{"compound": "non-crystalline Ga-Zn oxide of metal composition Ga:Zn = 1:2", "system": "O atom (bonded to 4 Zn; 3.45 Å from the defect) at interstitial H (charge -1; as H on metal; nearest metals Ga at 1.6 Å, Zn at 2.9 Å, Zn at 3.1 Å, Ga at 3.2 Å and Zn at 3.4 Å)", "method": "HSE06 on r2SCAN geometries", "remark": "such values missed their lab check; a learned potential made the glass; usually not the lowest form at this charge", "C_Q(¹⁷O) [MHz]": -1.49}
{"compound": "amorphous In-Zn oxide (In:Zn = 1:2)", "system": "O atom (bonded to 1 In and 3 Zn at 1.95 to 2.26 Å), defect-free, quenched sample 7", "method": "r2SCAN meta-GGA", "remark": "such values missed their lab check; a learned potential made the glass; the sign means little, as η is near 1", "C_Q(¹⁷O) [MHz]": -2.71, "asymmetry ηQ of the quadrupole coupling tensor": 0.99}
{"compound": "non-crystalline In-Ga oxide of metal composition In:Ga = 2:1", "system": "O atom (bonded to 4 In at 2.11 to 2.37 Å), quenched structure 8, no defects", "method": "r2SCAN meta-GGA", "remark": "such values missed their lab check; a learned potential made the glass", "C_Q(¹⁷O) [MHz]": 1.93, "asymmetry ηQ of the quadrupole coupling tensor": 0.50}
{"compound": "non-crystalline In-Ga oxide of metal composition In:Ga = 1:2", "system": "O atom (bonded to 3 Ga; 2.76 Å from the defect) at interstitial H (charge -1; as H on metal; nearest metals Ga at 1.8 Å, In at 2.0 Å, In at 2.1 Å, Ga at 3.0 Å and Ga at 3.6 Å)", "method": "HSE06 on r2SCAN geometries", "remark": "such values missed their lab check; a learned potential made the glass; usually not the lowest form at this charge", "C_Q(¹⁷O) [MHz]": 6.05}
{"compound": "amorphous indium gallium zinc oxide with an atomic ratio of In:Ga:Zn = 3:1:1", "system": "O atom (bonded to 2 In, 1 Ga and 1 Zn; 2.22 Å from the defect) at an O vacancy with one H 4.0 Å away (charge -1; as H on metal; the missing O was bonded to 2 In and 2 Zn; the metals nearest to the vacant site are Ga at 1.6 Å, In at 1.6 Å, Zn at 2.1 Å, Ga at 3.2 Å and Zn at 3.4 Å)", "method": "LAK on r2SCAN geometries", "remark": "such values missed their lab check; a learned potential made the glass; it may ionize in a larger cell; metals trap two of the electrons, and in HSE06 such forms are almost never as stable as charge +1", "C_Q(¹⁷O) [MHz]": 2.40}
{"compound": "a-InGaZnO₄ (low density, 5.24 g/cc)", "system": "O atom (bonded to 2 In and 1 Ga; 2.94 Å from the defect) at an O vacancy with one H 2.3 Å away (charge +1; as H on metal; the missing O was bonded to 1 In, 1 Ga and 1 Zn; the metals nearest to the vacant site are In at 2.1 Å, Zn at 2.4 Å, Ga at 3.3 Å, In at 3.5 Å and Zn at 3.7 Å)", "method": "r2SCAN meta-GGA", "remark": "such values missed their lab check; a learned potential made the glass; includes a lasting rearrangement of the glass", "C_Q(¹⁷O) [MHz]": 5.38, "asymmetry ηQ of the quadrupole coupling tensor": 0.72}
{"compound": "amorphous indium gallium zinc oxide with an atomic ratio of In:Ga:Zn = 2:3:1", "system": "O atom (bonded to 3 Ga and 1 Zn at 1.87 to 2.29 Å), quenched structure 7, no defects", "method": "r2SCAN meta-GGA", "remark": "such values missed their lab check; a learned potential made the glass", "C_Q(¹⁷O) [MHz]": 2.39, "asymmetry ηQ of the quadrupole coupling tensor": 0.78}
{"compound": "amorphous indium gallium zinc oxide with an atomic ratio of In:Ga:Zn = 4:1:1", "system": "O atom (bonded to 4 In; 2.99 Å from the defect) at interstitial H (charge +1; as a hydroxyl; nearest metals Ga at 2.6 Å, In at 2.6 Å, In at 2.8 Å, In at 3.0 Å and In at 3.3 Å)", "method": "r2SCAN meta-GGA", "remark": "such values missed their lab check; a learned potential made the glass; the structure isn't a minimum in HSE06; includes a lasting rearrangement of the glass", "C_Q(¹⁷O) [MHz]": 2.78, "asymmetry ηQ of the quadrupole coupling tensor": 0.72}
{"compound": "Ga₂O₃ in the amorphous state", "system": "O atom (bonded to 3 Ga; 3.72 Å from the defect) at an O vacancy holding one H (charge -1; as H on metal; the missing O was bonded to 3 Ga; nearest metals Ga at 1.6 Å, Ga at 1.9 Å, Ga at 2.1 Å, Ga at 3.2 Å and Ga at 3.4 Å)", "method": "LAK on r2SCAN geometries", "remark": "such values missed their lab check; a learned potential made the glass; metals trap two of the electrons", "C_Q(¹⁷O) [MHz]": 5.25}
{"compound": "amorphous In-Ga-Zn oxide (In:Ga:Zn = 3:2:1)", "system": "O atom (bonded to 2 In and 1 Ga; to 2 In, 1 Ga and 1 Zn without the defect; 2.59 Å from the defect) at an O vacancy holding one H (charge -1; as H on metal; the missing O was bonded to 1 In, 1 Ga and 1 Zn; nearest metals In at 1.7 Å, Ga at 1.8 Å, Ga at 2.7 Å, Ga at 3.1 Å and In at 3.7 Å)", "method": "LAK on r2SCAN geometries", "remark": "such values missed their lab check; a learned potential made the glass; metals trap two of the electrons, and in HSE06 such forms are almost never as stable as charge +1; includes a lasting rearrangement of the glass", "C_Q(¹⁷O) [MHz]": 4.38}
{"compound": "amorphous In-Ga-Zn oxide (In:Ga:Zn = 1:1:4)", "system": "O atom (bonded to 2 In and 2 Zn; 2.34 Å from the defect) at interstitial H (charge -1; as H on metal; nearest metals In at 1.8 Å, In at 2.1 Å, Zn at 2.2 Å, Zn at 2.4 Å and Zn at 3.2 Å)", "method": "r2SCAN meta-GGA", "remark": "such values missed their lab check; a learned potential made the glass; usually not the lowest form at this charge; the sign means little, as η is near 1", "C_Q(¹⁷O) [MHz]": 2.14, "asymmetry ηQ of the quadrupole coupling tensor": 0.98}
{"compound": "non-crystalline In-Ga oxide of metal composition In:Ga = 1:1", "system": "O atom (bonded to 2 In and 1 Ga; 2.54 Å from the defect) at an O vacancy with one H 3.2 Å away (charge -1; as H on metal; the missing O was bonded to 1 In and 2 Ga; the metals nearest to the vacant site are In at 1.7 Å, Ga at 1.7 Å, Ga at 2.2 Å, Ga at 2.6 Å and Ga at 3.5 Å)", "method": "HSE06 on r2SCAN geometries", "remark": "such values missed their lab check; a learned potential made the glass; metals trap two of the electrons, and in HSE06 such forms are almost never as stable as charge +1; includes a lasting rearrangement of the glass", "C_Q(¹⁷O) [MHz]": 6.31}
{"compound": "non-crystalline Ga-Zn oxide of metal composition Ga:Zn = 5:1", "system": "O atom (bonded to 1 Ga and 2 Zn at 1.78 to 1.97 Å), quenched structure 6, no defects", "method": "r2SCAN meta-GGA", "remark": "such values missed their lab check; a learned potential made the glass", "C_Q(¹⁷O) [MHz]": 5.02, "asymmetry ηQ of the quadrupole coupling tensor": 0.58}
{"compound": "In₂O₃ in the amorphous state", "system": "O atom (bonded to 4 In; 2.87 Å from the defect) at an O vacancy (charge +2; the missing O was bonded to 4 In; nearest metals In at 2.1 Å, In at 2.3 Å, In at 2.6 Å, In at 2.7 Å and In at 3.3 Å)", "method": "LAK on r2SCAN geometries", "remark": "such values missed their lab check; a learned potential made the glass", "C_Q(¹⁷O) [MHz]": 2.49}
{"compound": "amorphous indium gallium zinc oxide with an atomic ratio of In:Ga:Zn = 1:2:1", "system": "O atom (neighbours Ga at 1.80 Å (which has 4 O), Zn at 1.96 Å (3 O), Ga at 2.07 Å (6 O); 2.69 Å from the defect) at an O vacancy holding two H (charge 0; as two H on metals; the missing O was bonded to 2 Ga and 1 Zn; nearest metals Ga at 1.7 Å, Zn at 2.6 Å, Ga at 2.6 Å, Ga at 3.1 Å and Ga at 3.1 Å)", "method": "r2SCAN meta-GGA", "remark": "such values missed their lab check; a learned potential made the glass; includes a lasting rearrangement of the glass", "C_Q(¹⁷O) [MHz]": 5.45, "asymmetry ηQ of the quadrupole coupling tensor": 0.54}
{"compound": "non-crystalline In-Zn oxide of metal composition In:Zn = 5:1", "system": "O atom (bonded to 3 In and 1 Zn; 3.65 Å from the defect) at an O vacancy (charge +2; the missing O was bonded to 3 In and 1 Zn; nearest metals Zn at 2.1 Å, In at 2.4 Å, In at 2.5 Å, In at 2.6 Å and In at 3.1 Å)", "method": "HSE06 on r2SCAN geometries", "remark": "such values missed their lab check; a learned potential made the glass; the sign means little, as η is near 1", "C_Q(¹⁷O) [MHz]": 3.83}
{"compound": "amorphous indium gallium zinc oxide with an atomic ratio of In:Ga:Zn = 1:3:2", "system": "O atom (neighbours Ga at 1.85 Å (which has 4 O), Ga at 1.90 Å (4 O), Zn at 2.19 Å (5 O), Ga at 2.26 Å (5 O); 3.11 Å from the defect) at an O vacancy with one H 3.9 Å away (charge -1; as H on metal; the missing O was bonded to 1 Ga and 3 Zn; the metals nearest to the vacant site are Ga at 1.6 Å, Zn at 1.6 Å, Ga at 2.0 Å, Ga at 3.2 Å and Ga at 3.3 Å)", "method": "r2SCAN meta-GGA", "remark": "such values missed their lab check; a learned potential made the glass; it may ionize in a larger cell; metals trap two of the electrons, and in HSE06 such forms are almost never as stable as charge +1", "C_Q(¹⁷O) [MHz]": 4.40, "asymmetry ηQ of the quadrupole coupling tensor": 0.74}
{"compound": "amorphous In-Ga-Zn oxide (In:Ga:Zn = 1:4:1)", "system": "O atom (bonded to 2 Ga and 1 Zn; 2.88 Å from the defect) at an O vacancy (charge +2; the missing O was bonded to 3 Ga; nearest metals Ga at 2.4 Å, Ga at 2.7 Å, Ga at 2.9 Å, Ga at 3.3 Å and Ga at 3.5 Å)", "method": "LAK on r2SCAN geometries", "remark": "such values missed their lab check; a learned potential made the glass", "C_Q(¹⁷O) [MHz]": 3.54}
{"compound": "non-crystalline Ga-Zn oxide of metal composition Ga:Zn = 1:1", "system": "O atom (bonded to 1 Ga and 2 Zn; 2.89 Å from the defect) at an O vacancy with one H 2.5 Å away (charge -1; as H on metal; the missing O was bonded to 1 Ga and 2 Zn; the metals nearest to the vacant site are Ga at 1.6 Å, Zn at 1.7 Å, Zn at 2.2 Å, Ga at 2.9 Å and Ga at 3.3 Å)", "method": "LAK on r2SCAN geometries", "remark": "such values missed their lab check; a learned potential made the glass; metals trap two of the electrons; the sign means little, as η is near 1", "C_Q(¹⁷O) [MHz]": 4.82}
{"compound": "non-crystalline In-Zn oxide of metal composition In:Zn = 2:1", "system": "O atom (bonded to 2 In and 2 Zn; 2.72 Å from the defect) at an O vacancy (charge +2; the missing O was bonded to 3 In; nearest metals In at 2.4 Å, In at 2.5 Å, Zn at 2.8 Å, In at 3.2 Å and In at 3.4 Å)", "method": "LAK on r2SCAN geometries", "remark": "such values missed their lab check; a learned potential made the glass", "C_Q(¹⁷O) [MHz]": 3.60}
{"compound": "non-crystalline Ga-Zn oxide of metal composition Ga:Zn = 1:5", "system": "O atom (bonded to 3 Zn; 2.80 Å from the defect) at an O vacancy holding two H (charge 0; as two H on metals; the missing O was bonded to 1 Ga and 3 Zn; nearest metals Zn at 1.6 Å, Ga at 2.0 Å, Zn at 2.2 Å, Zn at 2.3 Å and Ga at 3.3 Å)", "method": "HSE06 on r2SCAN geometries", "remark": "such values missed their lab check; a learned potential made the glass", "C_Q(¹⁷O) [MHz]": 4.49}
{"compound": "non-crystalline In-Ga oxide of metal composition In:Ga = 1:5", "system": "O atom (bonded to 3 Ga; 2.43 Å from the defect) at an O vacancy holding one H (charge -1; as H on metal; the missing O was bonded to 1 In and 2 Ga; nearest metals Ga at 1.7 Å, In at 1.8 Å, Ga at 2.2 Å, Ga at 3.2 Å and Ga at 3.3 Å)", "method": "r2SCAN meta-GGA", "remark": "such values missed their lab check; a learned potential made the glass; metals trap two of the electrons, and in HSE06 such forms are almost never as stable as charge +1", "C_Q(¹⁷O) [MHz]": 4.22, "asymmetry ηQ of the quadrupole coupling tensor": 0.46}
{"compound": "amorphous In-Ga-Zn oxide (In:Ga:Zn = 2:1:3)", "system": "O atom (bonded to 1 In and 2 Zn; to 1 In and 3 Zn without the defect; 2.04 Å from the defect) at an O vacancy (charge +2; the missing O was bonded to 2 In and 2 Zn; nearest metals Zn at 2.1 Å, In at 2.3 Å, In at 2.3 Å, Zn at 2.4 Å and Zn at 3.5 Å)", "method": "HSE06 on r2SCAN geometries", "remark": "such values missed their lab check; a learned potential made the glass", "C_Q(¹⁷O) [MHz]": 2.30}
{"compound": "amorphous indium gallium zinc oxide with an atomic ratio of In:Ga:Zn = 1:3:6", "system": "O atom (bonded to 1 Ga and 2 Zn; 3.51 Å from the defect) at an O vacancy (charge 0; the missing O was bonded to 4 Zn; nearest metals Zn at 1.6 Å, Zn at 1.8 Å, Zn at 1.8 Å, Zn at 2.9 Å and Zn at 3.1 Å)", "method": "HSE06 on r2SCAN geometries", "remark": "such values missed their lab check; a learned potential made the glass", "C_Q(¹⁷O) [MHz]": -3.00}
{"compound": "non-crystalline In-Ga oxide of metal composition In:Ga = 3:1", "system": "O atom (bonded to 2 In and 1 Ga at 1.84 to 2.14 Å), quenched structure 6, no defects", "method": "r2SCAN meta-GGA", "remark": "such values missed their lab check; a learned potential made the glass", "C_Q(¹⁷O) [MHz]": 4.61, "asymmetry ηQ of the quadrupole coupling tensor": 0.23}
{"compound": "non-crystalline Ga-Zn oxide of metal composition Ga:Zn = 2:1", "system": "O atom (bonded to 2 Ga and 1 Zn; 2.58 Å from the defect) at an O vacancy (charge +2; the missing O was bonded to 2 Ga and 2 Zn; nearest metals Ga at 2.1 Å, Ga at 2.3 Å, Zn at 2.4 Å, Zn at 2.7 Å and Ga at 3.6 Å)", "method": "LAK on r2SCAN geometries", "remark": "such values missed their lab check; a learned potential made the glass", "C_Q(¹⁷O) [MHz]": 5.06}
{"compound": "amorphous indium gallium zinc oxide with an atomic ratio of In:Ga:Zn = 10:1:1", "system": "O atom (bonded to 3 In and 1 Zn at 1.89 to 2.25 Å), quenched structure 6, no defects", "method": "HSE06 on r2SCAN geometries", "remark": "such values missed their lab check; a learned potential made the glass", "C_Q(¹⁷O) [MHz]": -1.36}
{"compound": "amorphous In-Ga-Zn oxide (In:Ga:Zn = 1:1:2)", "system": "O atom (bonded to 1 Ga and 2 Zn; 3.82 Å from the defect) at an O vacancy (charge +2; the missing O was bonded to 4 Zn; nearest metals Zn at 2.2 Å, Zn at 2.5 Å, Zn at 2.6 Å, Ga at 3.3 Å and Ga at 3.6 Å)", "method": "HSE06 on r2SCAN geometries", "remark": "such values missed their lab check; a learned potential made the glass", "C_Q(¹⁷O) [MHz]": 3.68}
{"compound": "non-crystalline In-Zn oxide of metal composition In:Zn = 1:3", "system": "O atom (bonded to 1 In and 3 Zn; 3.73 Å from the defect) at an O vacancy with one H 2.5 Å away (charge -1; as H on metal; the missing O was bonded to 1 In and 3 Zn; the metals nearest to the vacant site are Zn at 1.5 Å, Zn at 1.7 Å, In at 2.1 Å, Zn at 2.1 Å and Zn at 3.1 Å)", "method": "HSE06 on r2SCAN geometries", "remark": "such values missed their lab check; a learned potential made the glass; it may ionize in a larger cell; metals trap two of the electrons, and in HSE06 such forms are almost never as stable as charge +1", "C_Q(¹⁷O) [MHz]": 3.40}
{"compound": "amorphous indium gallium zinc oxide with an atomic ratio of In:Ga:Zn = 2:1:1", "system": "O atom (bonded to 3 In and 1 Zn at 2.05 to 2.19 Å), quenched structure 8, no defects", "method": "HSE06 on r2SCAN geometries", "remark": "such values missed their lab check; a learned potential made the glass", "C_Q(¹⁷O) [MHz]": 3.09}
{"compound": "amorphous In-Zn oxide (In:Zn = 1:1)", "system": "O atom (bonded to 1 In and 2 Zn; to 2 In and 2 Zn without the defect; 3.13 Å from the defect) at an O vacancy holding one H (charge -1; as H on metal; the missing O was bonded to 1 In and 2 Zn; nearest metals Zn at 1.8 Å, In at 2.4 Å, Zn at 2.4 Å, In at 3.4 Å and Zn at 3.7 Å)", "method": "LAK on r2SCAN geometries", "remark": "such values missed their lab check; a learned potential made the glass; it may ionize in a larger cell; metals trap two of the electrons, and in HSE06 such forms are almost never as stable as charge +1", "C_Q(¹⁷O) [MHz]": 4.14}
{"compound": "amorphous indium gallium zinc oxide with an atomic ratio of In:Ga:Zn = 5:1:3", "system": "O atom (bonded to 2 In and 2 Zn; 1.72 Å from the defect) at interstitial H (charge -1; as a hydroxyl; nearest metals In at 2.3 Å, Zn at 2.5 Å, In at 2.5 Å, In at 2.7 Å and Zn at 3.0 Å)", "method": "r2SCAN meta-GGA", "remark": "such values missed their lab check; a learned potential made the glass; metals trap two of the electrons, and in HSE06 such forms are almost never as stable as charge +1; includes a lasting rearrangement of the glass", "C_Q(¹⁷O) [MHz]": 2.93, "asymmetry ηQ of the quadrupole coupling tensor": 0.30}